Simulation summary

According to rev-vdW-DF2//r²SCAN+rVV10, the reaction [C6H6N]* + Si(NCO)4 → NCO* + [C6H6N]Si(NCO)3 at a full inhibitor layer of aniline (bound by aniline → C6H6N* + ½ H2; 5.4 per nm²) on clean Cu(111) (1.48 nm² periodic slab model) (remark: not checked against measurements; a higher saddle may lie on the way; a surface atom is drawn up, over an unknown barrier; an unconfirmed saddle) has an apparent activation energy relative to the separated reactants of 1.59 eV and an activation barrier from the adsorbed state of 1.97 eV.
According to transition-state theory on HSE06-D3(BJ)//r²SCAN+rVV10, tetrakis(ethylmethylamido)hafnium adsorbed on Si(100)-(2×1), with one Cl on each dimer atom (1.18 nm² cell) (remark: not checked against measurements; an electron probably moves on adsorption; crowded by its periodic images) has an Arrhenius desorption activation energy of the intact molecule at 250 °C of 0.70 eV, a base-10 logarithm of the rate constant for desorption of the intact molecule in s⁻¹ at 150 °C of 10.9 and a base-10 logarithm of the rate constant for desorption of the intact molecule in s⁻¹ at 250 °C of 12.5.
According to transition-state theory on r²SCAN+rVV10, the reaction MoCl5 → MoCl4* + Cl* at a full inhibitor layer of octylphosphonic acid (bound by OctPO3H2 → PC8H18O3* + ½ H2; 5.4 per nm²), less one molecule per cell, on clean W(110) (A = 1.48 nm², P = 10 Pa) (remark: not checked against measurements; an inhibitor lifts off the surface, over an unknown barrier; from a constrained structure, not a true saddle; includes a rearrangement of the surface; other bonds change too; the adsorbed precursor is ionized, so this holds only at about one per cell; the inhibitors move aside, over an unknown barrier; the reference layer relaxed to a lower form; the top may be a constrained point on the way into the layer; the top may be too high; with estimated vibrations) has a kB T² d ln k/dT for the reaction from the adsorbed state at 400 °C of 0.64 eV, a log10(ν / s⁻¹) of the reaction out of the adsorbed state at 400 °C of 11.8 and a log10 of the rate constant from the adsorbed state in s⁻¹ at 400 °C of 7.0.
At the RPBE//r²SCAN+rVV10 level, the reaction RuCpEt(CO)2 → C9H9O2Ru* + H* (by C-H scission; RuCpEt(CO)2 = dicarbonyl(cyclopentadienyl)(ethyl)ruthenium) on bare Co(0001) (0.84 nm² cell) (remark: r2SCAN+rVV10 missed its lab check on barriers) shows an activation barrier from the adsorbed state of 0.42 eV and an apparent activation energy relative to the separated reactants of 0.85 eV.
According to r²SCAN+rVV10, the reaction O-H* + HfCpCl3 → O-Hf(C5H5)Cl2* + HCl (HfCpCl3 = trichloro(cyclopentadienyl)hafnium) at a full inhibitor layer of acetylacetone (enol) (bound by Hacac + OH* → C5H7O2* + H2O; 3.3 per nm²) on amorphous HfO2 surface bearing 6.7 OH groups per nm² (1.19 nm² periodic slab model) (remark: not checked against measurements; a surface atom is drawn up, over an unknown barrier; an unconfirmed saddle; one patch of a glass that a learned potential made) has an apparent activation energy relative to the separated reactants of 1.66 eV and a ΔE‡ shift of the TS level by the inhibitor (inhibited − uninhibited, best site on each) of 2.87 eV.
According to transition-state theory on optB88-vdW//r²SCAN+rVV10, MoCl5 adsorbed on a full inhibitor layer of iodoethane (bound by EtI → C2H5* + I*; 1.7 per nm²), less one molecule per cell, on pristine TiN(100) (A = 1.78 nm², P = 10 Pa) (remark: not checked against measurements; its electronic state is in doubt; the inhibitors move aside, over an unknown barrier; with estimated vibrations) has a base-10 logarithm of the equilibrium fractional coverage of the intact adsorbate at 400 °C, without reactions of 0.0.
At the rev-vdW-DF2//r²SCAN+rVV10 level, the reaction Ru(EtCp)* + H2 → RuH* + EtCpH on amorphous Al2O3 carrying chemisorbed O-Ru(EtCp)* (from Ru(EtCp)(NC4H4) + O-H*, pyrrole eliminated), 7.2 OH per nm² (1.11 nm² periodic slab model) (remark: not checked against measurements; one patch of a glass that a learned potential made; the precursor's own reaction is doubtful; the reference surface relaxed to a lower form; the slab has a lower form) shows a reaction energy from the separated reactants to the separated products of 3.79 eV and a reaction energy from the separated reactants to the separated products, with the surface annealed of 3.24 eV.
According to transition-state theory on optB88-vdW//r²SCAN+rVV10, Mo(CO)6 adsorbed on a full inhibitor layer of (dimethylamino)dimethyl(octyl)silane (bound by SiMe2(nOct)(NMe2) + H* → SiC10H23* + C2H7N; 2.8 per nm²) on amorphous SiO2 surface bearing 4.1 OH groups per nm² (1.45 nm² periodic slab model) (remark: not checked against measurements; one patch of a glass that a learned potential made; the slab has a lower form; with estimated vibrations) has an Arrhenius desorption activation energy of the intact molecule at 250 °C of 0.87 eV, a base-10 logarithm of the rate constant for desorption of the intact molecule in s⁻¹ at 150 °C of 6.1, a base-10 logarithm of the rate constant for desorption of the intact molecule in s⁻¹ at 250 °C of 8.1 and a base-10 logarithm of the rate constant for desorption of the intact molecule in s⁻¹ at 350 °C of 9.4.